Calculations on Ru incorporated on the Ir sublattice (Ru_Ir) in tetragonal BaIrNiSi₂ (I4̄m2, No. 119) (site fraction 1/5) with r2SCAN yield a DOS near EF (about ±0.4 eV) of 0.460 states/eV per atom.